According to r²SCAN+U, Mg2MnTaO6 [P1] has a Mn local moment of 3.33 Bohr magnetons.
According to r2SCAN, LaPtCuGe2 [I-4m2] has an unscreened plasma energy of the conduction electrons of 5.19 eV, a smallest eigenvalue of the unscreened plasma frequency tensor of 4.62 eV, an energy of the lowest-lying plasmon of 14.40 eV, a percentage of solar radiation absorbed by an opaque slab of 46 %, a T_lum (film thickness 10 nm) of 33 % and a width of the photon-energy range with hyperbolic dispersion of 0.00 eV.
At the HSE06 level, TlAgTcBr6 [P312] shows a calculated E_gap of 1.76 eV.
At the r2SCAN level, K2CaHgF6 [P21/c] shows a ΔE_f of -2.94 eV atom⁻¹.